DFT results

NaInH4 (No. 166) by PBE → enthalpy of formation 0.25 eV/atom
HTaO3 (No. 148) by LDA (remark: doubtful: it includes the strain energy of another functional's geometry) → enthalpy of formation -2.13 eV/atom
Cd2WGeO6 (No. 146) by PBEsol → enthalpy of formation -1.52 eV/atom
SnGe2SiO8 (No. 44) by PBEsol → enthalpy of formation -1.94 eV/atom
YScAl2O6 (No. 14) by SevenNet-l3i5 (machine-learned potential) → enthalpy of formation -3.09 eV/atom
WTiO4 (Cmmm) by LDA (remark: doubtful: it includes the strain energy of another functional's geometry) → enthalpy of formation -2.86 eV/atom
In2GaAs3 (No. 119) by PBEsol → enthalpy of formation -0.22 eV/atom
ZrSnS4 (No. 10) by LDA (remark: doubtful: it includes the strain energy of another functional's geometry) → enthalpy of formation -1.03 eV/atom
La3TaO7 (No. 20) by PBEsol → enthalpy of formation -3.47 eV/atom
ordered GaTe0.25Se0.75 (No. 164), ordered P-3m1 structure with 0% unlike-atom pairs by PET-MAD-S 1.6 (machine-learned potential) (remark: doubtful: it includes the strain energy of another functional's geometry) → enthalpy of formation -0.61 eV/atom
W2MnFe (No. 123) by PET-OMat-S (machine-learned potential) → enthalpy of formation 0.14 eV/atom
WCoSi (No. 62) by PBE → enthalpy of formation -0.38 eV/atom